{"compound": "Ba1 Ca1 O6 Sn2", "space_group": "Fm3̄m, #225", "method": "DFT (LDA)", "remark": "doubtful: it includes the strain energy of another functional's geometry", "energy of mixing from BaSnO3 and CaSnO3 in the Pm-3m structure [meV/atom]": 8.779}